DFT results

## amorphous In-Zn oxide (In:Zn = 5:1), O atom (bonded to 2 In and 1 Zn at 1.92 to 2.07 Å), defect-free, quenched sample 4
HSE06 on r2SCAN geometries results
remark: such values missed their lab check; a learned potential made the glass
quadrupole coupling C_Q of ¹⁷O: 5.13 MHz

## gallium zinc oxide (amorphous, 1 Ga per 2 Zn), O atom (bonded to 2 Ga and 1 Zn; 3.63 Å from the defect) at an O vacancy with one H 2.4 Å away (charge -1; as H on metal; the missing O was bonded to 1 Ga and 3 Zn; the metals nearest to the vacant site are Zn at 1.6 Å, Ga at 1.8 Å, Zn at 2.0 Å, Zn at 2.5 Å and Zn at 3.5 Å)
HSE06 on r2SCAN geometries results
remark: such values missed their lab check; a learned potential made the glass; metals trap two of the electrons, and in HSE06 such forms are almost never as stable as charge +1
quadrupole coupling C_Q of ¹⁷O: 6.05 MHz

## a-InGaZnO (In:Ga:Zn = 1:1:2), O atom (bonded to 1 In and 3 Zn at 1.96 to 2.28 Å), defect-free, melt-quenched sample 7
DFT (r2SCAN) results
remark: such values missed their lab check; a learned potential made the glass
quadrupole coupling C_Q of ¹⁷O: 2.56 MHz
field-gradient asymmetry η: 0.86

## amorphous In-Ga oxide (In:Ga = 2:1), O atom (bonded to 1 In and 2 Ga; 2.86 Å from the defect) at an O vacancy (charge 0; the missing O was bonded to 2 In and 1 Ga; nearest metals In at 1.6 Å, Ga at 1.7 Å, In at 2.6 Å, In at 3.3 Å and In at 3.6 Å)
LAK on r2SCAN geometries results
remark: such values missed their lab check; a learned potential made the glass
quadrupole coupling C_Q of ¹⁷O: 4.75 MHz

## a-InGaZnO (In:Ga:Zn = 3:2:1), O atom (bonded to 3 In and 1 Zn; 2.82 Å from the defect) at interstitial H (charge -1; as a hydroxyl; nearest metals Ga at 2.5 Å, In at 2.7 Å, In at 2.9 Å, In at 2.9 Å and In at 3.0 Å)
HSE06 on r2SCAN geometries results
remark: such values missed their lab check; a learned potential made the glass; it may ionize in a larger cell; metals trap two of the electrons, and in HSE06 such forms are almost never as stable as charge +1; includes a lasting rearrangement of the glass
quadrupole coupling C_Q of ¹⁷O: -2.83 MHz

## amorphous In-Ga oxide (In:Ga = 1:5), O atom (bonded to 1 In and 2 Ga; 2.92 Å from the defect) at an O vacancy holding one H (charge -1; as H on metal; the missing O was bonded to 4 Ga; nearest metals Ga at 1.4 Å, Ga at 1.8 Å, Ga at 2.3 Å, Ga at 2.5 Å and Ga at 3.3 Å)
HSE06 on r2SCAN geometries results
remark: such values missed their lab check; a learned potential made the glass; it may ionize in a larger cell; metals trap two of the electrons, and in HSE06 such forms are almost never as stable as charge +1
quadrupole coupling C_Q of ¹⁷O: 6.09 MHz

## indium zinc oxide (amorphous, 1 In per 2 Zn), O atom (bonded to 2 In and 2 Zn; 3.46 Å from the defect) at an O vacancy (charge +2; the missing O was bonded to 2 In and 2 Zn; nearest metals Zn at 1.7 Å, In at 2.2 Å, In at 2.3 Å, Zn at 2.9 Å and Zn at 3.2 Å)
DFT (r2SCAN) results
remark: such values missed their lab check; a learned potential made the glass
quadrupole coupling C_Q of ¹⁷O: -2.78 MHz
field-gradient asymmetry η: 0.21

## a-InGaZnO (In:Ga:Zn = 4:1:1), O atom (bonded to 3 In and 1 Zn; 3.71 Å from the defect) at an O vacancy holding two H (charge +2; as one H on metal and a hydroxyl; the missing O was bonded to 3 In and 1 Zn; nearest metals In at 2.1 Å, In at 2.3 Å, Zn at 2.3 Å, In at 2.6 Å and Ga at 3.3 Å)
HSE06 on r2SCAN geometries results
remark: such values missed their lab check; a learned potential made the glass; the sign means little, as η is near 1
quadrupole coupling C_Q of ¹⁷O: 2.48 MHz